Computed values

Compound; Space group; Theory; First-shell ⟨d⟩ at the Se site [Å]
GaAl3Se6; Cm; r2SCAN; 2.510
BiSbSe3; C2/m; PBE+D3(BJ); 2.893
K6TaNbSe16; C2; PBE; 2.384
TaVSe5; Pm; PBE; 2.513